Simulation summary

When monoclinic PtTaNbTe₆ (Cm) is calculated with rev-vdW-DF2, the density of states within about 0.2 eV of the Fermi level is 0.252 states/eV per atom.